Computed values

C–N bond scission of adsorbed CN to C* and N* on Rh(211) | harmonic transition-state theory on r²SCAN+rVV10//rev-vdW-DF2 (remark: the same calculation in rev-vdW-DF2 missed its lab check on barriers; the slab's lower magnetic state isn't used) | log10 of the forward rate constant in s⁻¹ (200 °C) -4.7 | log10 of the forward rate constant in s⁻¹ (300 °C) -1.6 | log10 of the forward rate constant in s⁻¹ (400 °C) 0.6 | log10 of the backward rate constant in s⁻¹ (300 °C, per site at unit coverages) -2.9
surface reaction N(CH3)3_ads → CH3N(CH2)CH3_ads + H_ads on single-crystal W(110) | harmonic transition-state theory on RPBE//rev-vdW-DF2 | log10 of the forward rate constant in s⁻¹ (200 °C) 6.5 | log10 of the forward rate constant in s⁻¹ (300 °C) 7.6 | log10 of the forward rate constant in s⁻¹ (400 °C) 8.3 | log10 of the backward rate constant in s⁻¹ (300 °C, per site at unit coverages) 1.0 | log10 of the reaction probability per collision from the gas (300 °C) -8.4
reaction Ti(CH3)(Cp)* → Ti(CH3)* + (Cp)* on Si-terminated C54-TiSi2(111) | harmonic transition-state theory on rev-vdW-DF2 (remark: this method missed its lab check on barriers) | log10 of the forward rate constant in s⁻¹ (200 °C) -0.7 | log10 of the forward rate constant in s⁻¹ (300 °C) 2.0 | log10 of the forward rate constant in s⁻¹ (400 °C) 3.9
surface-mediated loss of the CH3C(O)CC(CH3)O ligand, Rh(CH3C(O)CC(CH3)O)* → Rh* + CH3C(O)CC(CH3)O*, on Al/Rh-terminated RhAl(110) | harmonic transition-state theory on r²SCAN+rVV10//rev-vdW-DF2 (remark: the same calculation in rev-vdW-DF2 missed its lab check on barriers) | log10 of the forward rate constant in s⁻¹ (200 °C) 10.3 | log10 of the forward rate constant in s⁻¹ (300 °C) 10.8 | log10 of the forward rate constant in s⁻¹ (400 °C) 11.1 | log10 of the backward rate constant in s⁻¹ (300 °C, per site at unit coverages) 11.0
*CH3OH decomposition to *CH3 + *OH over the Ni/Si-terminated (010) facet of NiSi (lattice constants b < a < c) | harmonic transition-state theory on rev-vdW-DF2 (remark: this method missed its lab check on barriers) | log10 of the forward rate constant in s⁻¹ (200 °C) 3.4 | log10 of the forward rate constant in s⁻¹ (300 °C) 5.3 | log10 of the forward rate constant in s⁻¹ (400 °C) 6.6 | log10 of the backward rate constant in s⁻¹ (300 °C, per site at unit coverages) -10.4 | log10 of the reaction probability per collision from the gas (300 °C) -3.7
the reaction cyclo[C(CHCH3)CCHCHCH]* + O* → cyclo[C(CHCH2)CCHCHCH]* + OH* on Ru(10-15) | harmonic transition-state theory on RPBE//rev-vdW-DF2 | log10 of the forward rate constant in s⁻¹ (200 °C, per site at unit coverages) 2.4 | log10 of the forward rate constant in s⁻¹ (300 °C, per site at unit coverages) 4.1 | log10 of the forward rate constant in s⁻¹ (400 °C, per site at unit coverages) 5.4 | log10 of the backward rate constant in s⁻¹ (300 °C, per site at unit coverages) 2.4
the reaction Co(CH3NC(CH2)NCH3)(Me-amd)* → Co(Me-amd)* + CH3NC(CH2)NCH3* on Si-terminated CoSi2(111), Me-amd: N,N'-dimethylacetamidinate | harmonic transition-state theory on rev-vdW-DF2 (remark: this method missed its lab check on barriers; the barrier may be too low, as DFT didn't follow the whole path) | log10 of the forward rate constant in s⁻¹ (200 °C) 4.3 | log10 of the forward rate constant in s⁻¹ (300 °C) 6.1 | log10 of the forward rate constant in s⁻¹ (400 °C) 7.4 | log10 of the backward rate constant in s⁻¹ (300 °C, per site at unit coverages) 0.3
surface reaction AlBr2_ads → AlBr_ads + Br_ads on single-crystal Mo(111) | harmonic transition-state theory on r²SCAN+rVV10//rev-vdW-DF2 (remark: the same calculation in rev-vdW-DF2 missed its lab check on barriers) | log10 of the forward rate constant in s⁻¹ (200 °C) 11.2 | log10 of the forward rate constant in s⁻¹ (300 °C) 11.4 | log10 of the forward rate constant in s⁻¹ (400 °C) 11.5 | log10 of the backward rate constant in s⁻¹ (300 °C, per site at unit coverages) 6.3
PtCl2_ad → PtCl_ad + Cl_ad on PtSi (011) (Si-terminated, axes b < a < c) | harmonic transition-state theory on r²SCAN+rVV10//rev-vdW-DF2 (remark: the same calculation in rev-vdW-DF2 missed its lab check on barriers; the surface itself rearranges) | log10 of the forward rate constant in s⁻¹ (200 °C) 6.8 | log10 of the forward rate constant in s⁻¹ (300 °C) 7.7 | log10 of the forward rate constant in s⁻¹ (400 °C) 8.4 | log10 of the backward rate constant in s⁻¹ (300 °C, per site at unit coverages) 2.2
reaction of adsorbed Mo(NH)I3 with adsorbed H to produce adsorbed Mo(NH)I2 and HI on the Mo/N-terminated (001) surface of β-Mo2N | harmonic transition-state theory on optB88-vdW//rev-vdW-DF2 (remark: the same calculation in rev-vdW-DF2 missed its lab check on barriers; the program warned about an electronic state; close to its periodic image, so may depend on the cell's size; only an estimate, as no saddle converged) | log10 of the forward rate constant in s⁻¹ (200 °C, per site at unit coverages) -12.1 | log10 of the forward rate constant in s⁻¹ (300 °C, per site at unit coverages) -7.7 | log10 of the forward rate constant in s⁻¹ (400 °C, per site at unit coverages) -4.6 | log10 of the backward rate constant in s⁻¹ (300 °C, per site at unit coverages) 6.3
reaction Al(Cp)* → Al* + (Cp)* on Al-terminated Al3Ta(110) | harmonic transition-state theory on optB88-vdW//rev-vdW-DF2 (remark: the same calculation in rev-vdW-DF2 missed its lab check on barriers) | log10 of the forward rate constant in s⁻¹ (200 °C) 9.1 | log10 of the forward rate constant in s⁻¹ (300 °C) 9.7 | log10 of the forward rate constant in s⁻¹ (400 °C) 10.2 | log10 of the backward rate constant in s⁻¹ (300 °C, per site at unit coverages) 8.0 | log10 of the reaction probability per collision from the gas (300 °C) 0.0
reaction tmm* → CH2C(CH)CH2* + H* on Si-terminated tetragonal MoSi2(112), tmm: trimethylenemethane | harmonic transition-state theory on rev-vdW-DF2 (remark: this method missed its lab check on barriers) | log10 of the forward rate constant in s⁻¹ (200 °C) 1.0 | log10 of the forward rate constant in s⁻¹ (300 °C) 3.1 | log10 of the forward rate constant in s⁻¹ (400 °C) 4.5 | log10 of the backward rate constant in s⁻¹ (300 °C, per site at unit coverages) 3.7
Ir(C2H4)2* fragmentation step giving Ir(C2H4)* + C2H4* on an IrAl(110) slab with an Al/Ir mixed termination | harmonic transition-state theory on rev-vdW-DF2 (remark: this method missed its lab check on barriers) | log10 of the forward rate constant in s⁻¹ (200 °C) 5.9 | log10 of the forward rate constant in s⁻¹ (300 °C) 7.2 | log10 of the forward rate constant in s⁻¹ (400 °C) 8.1 | log10 of the backward rate constant in s⁻¹ (300 °C, per site at unit coverages) 5.5
surface reaction CH3N(CH3)CH2C(CH2)O_ads → CH3N(CH2)CH2C(CH2)O_ads + H_ads on single-crystal Cu(111) | harmonic transition-state theory on r²SCAN+rVV10//rev-vdW-DF2 (remark: the same calculation in rev-vdW-DF2 missed its lab check on barriers) | log10 of the forward rate constant in s⁻¹ (200 °C) 0.4 | log10 of the forward rate constant in s⁻¹ (300 °C) 2.8 | log10 of the forward rate constant in s⁻¹ (400 °C) 4.5 | log10 of the backward rate constant in s⁻¹ (300 °C, per site at unit coverages) 7.3
reaction SiI* → I* + Si* on Ru/Si-terminated CsCl-type RuSi(110) | harmonic transition-state theory on rev-vdW-DF2 (remark: this method missed its lab check on barriers) | log10 of the forward rate constant in s⁻¹ (200 °C) 9.3 | log10 of the forward rate constant in s⁻¹ (300 °C) 9.8 | log10 of the forward rate constant in s⁻¹ (400 °C) 10.2 | log10 of the backward rate constant in s⁻¹ (300 °C, per site at unit coverages) 8.7
formation of IrF5* and SiFI3* from IrF6* and SiI3* on the Si-terminated (011) facet of IrSi (unit cell with b < a < c) | harmonic transition-state theory on r²SCAN+rVV10//rev-vdW-DF2 (remark: the same calculation in rev-vdW-DF2 missed its lab check on barriers; only an estimate, as no saddle converged) | log10 of the forward rate constant in s⁻¹ (200 °C, per site at unit coverages) -25.3 | log10 of the forward rate constant in s⁻¹ (300 °C, per site at unit coverages) -18.5 | log10 of the forward rate constant in s⁻¹ (400 °C, per site at unit coverages) -13.7 | log10 of the backward rate constant in s⁻¹ (300 °C, per site at unit coverages) -26.3
the reaction CH2OH* → HCHO* + H* on Al-terminated γ-TiAl(110) | harmonic transition-state theory on rev-vdW-DF2 (remark: this method missed its lab check on barriers) | log10 of the forward rate constant in s⁻¹ (200 °C) 9.1 | log10 of the forward rate constant in s⁻¹ (300 °C) 9.7 | log10 of the forward rate constant in s⁻¹ (400 °C) 10.1 | log10 of the backward rate constant in s⁻¹ (300 °C, per site at unit coverages) -3.2
MoCl* + H* → Mo* + HCl* step on the Si-terminated (110) facet of Mo3Si | harmonic transition-state theory on RPBE//rev-vdW-DF2 | log10 of the forward rate constant in s⁻¹ (200 °C, per site at unit coverages) -5.2 | log10 of the forward rate constant in s⁻¹ (300 °C, per site at unit coverages) -1.7 | log10 of the forward rate constant in s⁻¹ (400 °C, per site at unit coverages) 0.8 | log10 of the backward rate constant in s⁻¹ (300 °C, per site at unit coverages) 13.1
reaction hfac* → CHC(CF3)O* + CF3CO* on Ir(211), hfac: hexafluoroacetylacetonate | harmonic transition-state theory on r²SCAN+rVV10//rev-vdW-DF2 (remark: the same calculation in rev-vdW-DF2 missed its lab check on barriers) | log10 of the forward rate constant in s⁻¹ (200 °C) 6.6 | log10 of the forward rate constant in s⁻¹ (300 °C) 7.7 | log10 of the forward rate constant in s⁻¹ (400 °C) 8.6 | log10 of the backward rate constant in s⁻¹ (300 °C, per site at unit coverages) 2.6
SiCl3I(a) → SiCl2I(a) + Cl(a) on the Si-terminated (111) face of NiSi2 | harmonic transition-state theory on optB88-vdW//rev-vdW-DF2 (remark: the same calculation in rev-vdW-DF2 missed its lab check on barriers) | log10 of the forward rate constant in s⁻¹ (200 °C) 4.1 | log10 of the forward rate constant in s⁻¹ (300 °C) 5.8 | log10 of the forward rate constant in s⁻¹ (400 °C) 7.0 | log10 of the backward rate constant in s⁻¹ (300 °C, per site at unit coverages) -4.3 | log10 of the reaction probability per collision from the gas (300 °C) -5.9
the reaction SiI2* → SiI* + I* on Si-terminated tetragonal WSi2(112) | harmonic transition-state theory on rev-vdW-DF2 (remark: this method missed its lab check on barriers; a pose with a barely broken bond is lower; the saddle is mainly another motion than the bond's breaking) | log10 of the forward rate constant in s⁻¹ (200 °C) 11.8 | log10 of the forward rate constant in s⁻¹ (300 °C) 11.9 | log10 of the forward rate constant in s⁻¹ (400 °C) 11.9
reaction AlH(iPr-amd)* → AlH* + iPr-amd* on Al-terminated θ-CuAl2(001), iPr-amd: N,N'-diisopropylacetamidinate | harmonic transition-state theory on optB88-vdW//rev-vdW-DF2 (remark: the same calculation in rev-vdW-DF2 missed its lab check on barriers; the saddle has no imaginary mode on a rigid slab) | log10 of the forward rate constant in s⁻¹ (200 °C) 0.9 | log10 of the forward rate constant in s⁻¹ (300 °C) 3.1 | log10 of the forward rate constant in s⁻¹ (400 °C) 4.6 | log10 of the backward rate constant in s⁻¹ (300 °C, per site at unit coverages) 2.8
HCN(a) → CN(a) + H(a) on the Si-terminated (10-12) face of NbSi2 | harmonic transition-state theory on r²SCAN+rVV10//rev-vdW-DF2 (remark: the same calculation in rev-vdW-DF2 missed its lab check on barriers; the surface itself rearranges; the barrier may be far too high, as the path may not begin at the reactant's lowest pose) | log10 of the forward rate constant in s⁻¹ (200 °C) 2.6 | log10 of the forward rate constant in s⁻¹ (300 °C) 4.6 | log10 of the forward rate constant in s⁻¹ (400 °C) 6.0 | log10 of the backward rate constant in s⁻¹ (300 °C, per site at unit coverages) 6.7 | log10 of the reaction probability per collision from the gas (300 °C) 0.0
reaction Al(dmap)(CH3)2* → Al(CH3)2* + dmap* on Al/Ni-terminated NiAl(110), dmap: 1-dimethylamino-2-propoxide | harmonic transition-state theory on rev-vdW-DF2 (remark: this method missed its lab check on barriers; DFT didn't follow the whole path) | log10 of the forward rate constant in s⁻¹ (200 °C) 0.7 | log10 of the forward rate constant in s⁻¹ (300 °C) 3.0 | log10 of the forward rate constant in s⁻¹ (400 °C) 4.7 | log10 of the backward rate constant in s⁻¹ (300 °C, per site at unit coverages) 4.9 | log10 of the reaction probability per collision from the gas (300 °C) -3.3
dissociation of adsorbed AlH(CH3) into adsorbed AlH and CH3 on the Al-terminated RuAl(100) surface | harmonic transition-state theory on RPBE//rev-vdW-DF2 | log10 of the forward rate constant in s⁻¹ (200 °C) 6.8 | log10 of the forward rate constant in s⁻¹ (300 °C) 7.9 | log10 of the forward rate constant in s⁻¹ (400 °C) 8.6 | log10 of the backward rate constant in s⁻¹ (300 °C, per site at unit coverages) 8.2
loss of one H from AlH2(N(CH3)2)* to form AlH(N(CH3)2)* and H* on mixed Al/Co-terminated CoAl(110) | harmonic transition-state theory on optB88-vdW//rev-vdW-DF2 (remark: the same calculation in rev-vdW-DF2 missed its lab check on barriers) | log10 of the forward rate constant in s⁻¹ (200 °C) 13.0 | log10 of the forward rate constant in s⁻¹ (300 °C) 13.1 | log10 of the forward rate constant in s⁻¹ (400 °C) 13.1 | log10 of the backward rate constant in s⁻¹ (300 °C, per site at unit coverages) 11.8 | log10 of the reaction probability per collision from the gas (300 °C) 0.0
elementary step SiH2Cl2* → SiH2Cl* + Cl* at the Co/Si-terminated (100) surface of CoSi | harmonic transition-state theory on r²SCAN+rVV10//rev-vdW-DF2 (remark: the same calculation in rev-vdW-DF2 missed its lab check on barriers; it probably has a faster way to split; the slab's lower magnetic state isn't used) | log10 of the forward rate constant in s⁻¹ (200 °C) 8.1 | log10 of the forward rate constant in s⁻¹ (300 °C) 9.0 | log10 of the forward rate constant in s⁻¹ (400 °C) 9.6 | log10 of the backward rate constant in s⁻¹ (300 °C, per site at unit coverages) 6.6 | log10 of the reaction probability per collision from the gas (300 °C) 0.0